Computed values

transition-state theory with Eckart tunneling on ωB97M-V//ωB97X-D3(BJ) gives the reaction of Ni(CH2CHCH2)2 with HCl to form Ni(CH2CHCH2)Cl and CH3CHCH2 in the gas phase (remark: this method missed its lab check on rates) a log10(k∞/cm³ molecule⁻¹ s⁻¹) at 100 °C of -18.8, a log10(k∞/cm³ molecule⁻¹ s⁻¹) at 200 °C of -17.6, a log10(k∞/cm³ molecule⁻¹ s⁻¹) at 300 °C of -16.7 and a log10(k∞/cm³ molecule⁻¹ s⁻¹) at 400 °C of -16.1.
transition-state theory with Eckart tunneling on PW6B95-D3(BJ)//ωB97X-D3(BJ) gives the gas-phase abstraction Ru(PhEt)(chd) + OH → Ru(cyclo[CH2CHCHCHCHCH])(PhEt) + H2O (PhEt: ethylbenzene, chd: 1,3-cyclohexadiene) (remark: not checked against measurements; in ωB97M-V at 300 °C it's limited by collisions, so only an upper bound; part of the path wasn't followed, so the barrier may be higher; overstated, as the saddle lies below the reactants) a log10(k∞/cm³ molecule⁻¹ s⁻¹) at 100 °C of -9.3, a log10(k∞/cm³ molecule⁻¹ s⁻¹) at 200 °C of -9.2, a log10(k∞/cm³ molecule⁻¹ s⁻¹) at 300 °C of -9.2 and a log10(k∞/cm³ molecule⁻¹ s⁻¹) at 400 °C of -9.3.
transition-state theory with Eckart tunneling on PW6B95-D3(BJ)//ωB97X-D3(BJ) gives the gas-phase oxidative addition of H2 to RhCl(PF3)2 to form RhH2Cl(PF3)2 (remark: the same calculation in ωB97M-V missed its lab check on rates; in ωB97M-V at 300 °C it's limited by collisions, so only an upper bound; overstated, as the saddle lies below the reactants; may be far slower at low pressure) a log10(k∞/cm³ molecule⁻¹ s⁻¹) at 100 °C of -9.3, a log10(k∞/cm³ molecule⁻¹ s⁻¹) at 200 °C of -9.9, a log10(k∞/cm³ molecule⁻¹ s⁻¹) at 300 °C of -10.2 and a log10(k∞/cm³ molecule⁻¹ s⁻¹) at 400 °C of -10.5.
transition-state theory with Eckart tunneling on r2SCAN-D4//ωB97X-D3(BJ) gives the vapor-phase ligand metathesis of NbI5 with Si2H6 giving NbHI4 and SiH3SiH2I (remark: not checked against measurements) a log10(k∞/cm³ molecule⁻¹ s⁻¹) at 100 °C of -23.8, a log10(k∞/cm³ molecule⁻¹ s⁻¹) at 200 °C of -22.0, a log10(k∞/cm³ molecule⁻¹ s⁻¹) at 300 °C of -20.7 and a log10(k∞/cm³ molecule⁻¹ s⁻¹) at 400 °C of -19.8.
transition-state theory with Eckart tunneling on r2SCAN-D4//ωB97X-D3(BJ) predicts that the vapor-phase ligand metathesis of Ti(CH3)Cl3 with Si2H6 giving TiHCl3 and CH3SiH2SiH3 (remark: not checked against measurements) has a log10(k∞/cm³ molecule⁻¹ s⁻¹) at 100 °C of -30.4, a log10(k∞/cm³ molecule⁻¹ s⁻¹) at 200 °C of -27.2, a log10(k∞/cm³ molecule⁻¹ s⁻¹) at 300 °C of -25.1 and a log10(k∞/cm³ molecule⁻¹ s⁻¹) at 400 °C of -23.7.
transition-state theory with Eckart tunneling on PBE0-D3(BJ)//ωB97X-D3(BJ) predicts that the gas-phase ligand exchange Al(CH3CH(CH3)O)(CH3)2 + SiH2Cl2 → Al(CH3CH(CH3)O)(CH3)Cl + SiH2ClCH3 (remark: not checked against measurements) has a log10(k∞/cm³ molecule⁻¹ s⁻¹) at 100 °C of -24.9, a log10(k∞/cm³ molecule⁻¹ s⁻¹) at 200 °C of -23.1, a log10(k∞/cm³ molecule⁻¹ s⁻¹) at 300 °C of -21.8 and a log10(k∞/cm³ molecule⁻¹ s⁻¹) at 400 °C of -20.9.
transition-state theory with Eckart tunneling on ωB97M-V//ωB97X-D3(BJ) gives the gas-phase reaction Ru(C2H5)Cp(CO)2 + SiH(NH2)3 → RuH(C2H5)(CO)2 + Si(NH2)3(cyclo[CHCHCHCHCH]) (second reactant: a molecular model of a hydride on nitride; surface modeled: silicon nitride) (remark: not checked against measurements; another of the model's groups binds in the highest saddle, which may lie too low) a log10(k∞/cm³ molecule⁻¹ s⁻¹) at 100 °C of -39.2, a log10(k∞/cm³ molecule⁻¹ s⁻¹) at 200 °C of -34.5, a log10(k∞/cm³ molecule⁻¹ s⁻¹) at 300 °C of -31.4 and a log10(k∞/cm³ molecule⁻¹ s⁻¹) at 400 °C of -29.2.
transition-state theory with Eckart tunneling on PW6B95-D3(BJ)//ωB97X-D3(BJ) predicts that the gas-phase protolysis TaCl5 + CH3OH → Ta(CH3O)Cl4 + HCl (remark: the same calculation in ωB97M-V missed its lab check on rates; overstated, as the saddle lies below the reactants) has a log10(k∞/cm³ molecule⁻¹ s⁻¹) at 100 °C of -13.5, a log10(k∞/cm³ molecule⁻¹ s⁻¹) at 200 °C of -13.5, a log10(k∞/cm³ molecule⁻¹ s⁻¹) at 300 °C of -13.5 and a log10(k∞/cm³ molecule⁻¹ s⁻¹) at 400 °C of -13.5.
transition-state theory with Eckart tunneling on PBE0-D3(BJ)//ωB97X-D3(BJ) gives the gas-phase abstraction Rh(EtCp)(chd) + H → Rh(cyclo[C(CHCH3)CHCHCHCH])(chd) + H2 (chd: 1,3-cyclohexadiene) (remark: not checked against measurements) a log10(k∞/cm³ molecule⁻¹ s⁻¹) at 100 °C of -10.9, a log10(k∞/cm³ molecule⁻¹ s⁻¹) at 200 °C of -10.8, a log10(k∞/cm³ molecule⁻¹ s⁻¹) at 300 °C of -10.7 and a log10(k∞/cm³ molecule⁻¹ s⁻¹) at 400 °C of -10.6.
transition-state theory with Eckart tunneling on r2SCAN-D4//ωB97X-D3(BJ) predicts that the gas-phase silylation Ti(CH3)Cl3 + Si2H6 → Ti(SiH3)(CH3)Cl2 + SiH3Cl (remark: not checked against measurements) has a log10(k∞/cm³ molecule⁻¹ s⁻¹) at 100 °C of -39.5, a log10(k∞/cm³ molecule⁻¹ s⁻¹) at 200 °C of -34.3, a log10(k∞/cm³ molecule⁻¹ s⁻¹) at 300 °C of -30.9 and a log10(k∞/cm³ molecule⁻¹ s⁻¹) at 400 °C of -28.5.
transition-state theory with Eckart tunneling on ωB97M-V//ωB97X-D3(BJ) gives the gas-phase abstraction Ru(cymene)(chd) + H → Ru(cyclo[C(C(CH3)2)CHCHC(CH3)CHCH])(chd) + H2 (chd: 1,3-cyclohexadiene, cymene: p-cymene) (remark: not checked against measurements) a log10(k∞/cm³ molecule⁻¹ s⁻¹) at 100 °C of -13.4, a log10(k∞/cm³ molecule⁻¹ s⁻¹) at 200 °C of -12.8, a log10(k∞/cm³ molecule⁻¹ s⁻¹) at 300 °C of -12.4 and a log10(k∞/cm³ molecule⁻¹ s⁻¹) at 400 °C of -12.1.
transition-state theory with Eckart tunneling on r2SCAN-D4//ωB97X-D3(BJ) gives the gas-phase protolysis MoO2Br2 + (CH3)2NNH2 → MoO2(CH3N(CH3)NH)Br + HBr (remark: the same calculation in ωB97M-V missed its lab check on rates) a log10(k∞/cm³ molecule⁻¹ s⁻¹) at 100 °C of -16.5, a log10(k∞/cm³ molecule⁻¹ s⁻¹) at 200 °C of -16.4, a log10(k∞/cm³ molecule⁻¹ s⁻¹) at 300 °C of -16.3 and a log10(k∞/cm³ molecule⁻¹ s⁻¹) at 400 °C of -16.2.
transition-state theory with Eckart tunneling on PW6B95-D3(BJ)//ωB97X-D3(BJ) gives the gas-phase reaction Mo(MeCp)(CO)2(NO) + SiH(NH2)3 → MoH(CO)2(NO) + Si(NH2)3(cyclo[C(CH3)CHCHCHCH]) (second reactant: a molecular model of a hydride on nitride; surface modeled: silicon nitride) (remark: not checked against measurements; in ωB97M-V at 300 °C it's limited by the products' separation, so only an upper bound; another of the model's groups binds in the highest saddle, which may lie too low) a log10(k∞/cm³ molecule⁻¹ s⁻¹) at 100 °C of -52.3, a log10(k∞/cm³ molecule⁻¹ s⁻¹) at 200 °C of -42.9, a log10(k∞/cm³ molecule⁻¹ s⁻¹) at 300 °C of -36.7 and a log10(k∞/cm³ molecule⁻¹ s⁻¹) at 400 °C of -32.3.
transition-state theory with Eckart tunneling on r2SCAN-D4//ωB97X-D3(BJ) gives the gas-phase reaction Si(OCH3)3(CH2CH2CH3) + SiH(OSiH3)3 → Si(OCH3)2(CH2CH2CH3)(Si(OSiH3)3) + CH3OH (second reactant: a molecular model of a hydride; surface modeled: silica) (remark: not checked against measurements) a log10(k∞/cm³ molecule⁻¹ s⁻¹) at 100 °C of -50.3, a log10(k∞/cm³ molecule⁻¹ s⁻¹) at 200 °C of -43.2, a log10(k∞/cm³ molecule⁻¹ s⁻¹) at 300 °C of -38.5 and a log10(k∞/cm³ molecule⁻¹ s⁻¹) at 400 °C of -35.2.
transition-state theory with Eckart tunneling on ωB97M-V//ωB97X-D3(BJ) gives the gas-phase reaction Si(CH3)3(OCH3) + cyclo[OSiH2OSiH2OSiH2] → Si(CH3)3(OSiH2OSiH2OSiH2OCH3) (second reactant: a molecular model of a siloxane ring of three Si; surface modeled: silica) (remark: not checked against measurements) a log10(k∞/cm³ molecule⁻¹ s⁻¹) at 100 °C of -29.8, a log10(k∞/cm³ molecule⁻¹ s⁻¹) at 200 °C of -26.9, a log10(k∞/cm³ molecule⁻¹ s⁻¹) at 300 °C of -25.0 and a log10(k∞/cm³ molecule⁻¹ s⁻¹) at 400 °C of -23.6.
transition-state theory with Eckart tunneling on PBE0-D3(BJ)//ωB97X-D3(BJ) predicts that the gas-phase ligand exchange Si(OCH3)4 + BH3 → SiH(OCH3)3 + BH2OCH3 (remark: not checked against measurements; overstated, as the saddle lies below the reactants) has a log10(k∞/cm³ molecule⁻¹ s⁻¹) at 100 °C of -14.3, a log10(k∞/cm³ molecule⁻¹ s⁻¹) at 200 °C of -14.2, a log10(k∞/cm³ molecule⁻¹ s⁻¹) at 300 °C of -14.1 and a log10(k∞/cm³ molecule⁻¹ s⁻¹) at 400 °C of -14.0.